Calculated properties

compound, case, theory, remark, Bader charge on the kicked Si atom before the kick [e], average Bader charge on the bonded Si neighbours prior to recoil [e]
Si₀.₅Ge₀.₅(100)-2×1:H (one per dimer atom) after H→F exchange at 4.9 per nm², "recoil ejection of SiF2 from the surface, outward momentum normal to the surface imparted to the entire SiF₂ moiety, attached via 2 Si–Si bonds with its Si lying 3.01 Å beneath the topmost atom, 1.22 nm² simulation cell, 0 K", r²SCAN, Bader's method divides the host's own bonds unreliably, 1.41, 0.21